Simulation summary

Task: estimate the r²SCAN result for Mn5Co3 (space group P4/mmm).
Answer: magnetic moment 1.7 μB/atom

Task: estimate the r²SCAN result for Ga3Sb3Ti10 (space group Fmm2).
Answer: magnetic moment 0.0 μB/atom

Task: estimate the r²SCAN result for Fe3Ti5 (space group Im-3m).
Answer: magnetic moment 0.2 μB/atom

Q: What does r²SCANh give for H8K2Mg3 (space group Cmmm)?
A: The magnetic moment is 0.0 μB/atom.

Task: estimate the r²SCAN result for Ca2Fe7O11 (space group C2/m).
Answer: magnetic moment 0.0 μB/atom

Task: estimate the r²SCAN result for Ba2Cu3O5 (space group Cmmm).
Answer: magnetic moment 0.0 μB/atom

Q: What does r²SCAN give for Fe3Pt3Ti2 (space group Pmmm)?
A: The magnetic moment is 0.7 μB/atom.

Q: What does r²SCAN give for antiperovskite CTlY3?
A: The magnetic moment is 0.0 μB/atom.